{"compound": "tin dioxide (SnO₂)", "space_group": "P3₂21", "system": "(0001)-oriented surface, 10.4 Å film", "experiment": "bulk SnO2 (rutile, P42/mnm): band gap = 3.7 eV (0 K)", "method": "HSE06@PBE", "calculated lowest direct band-gap energy E_dir [eV]": 3.454}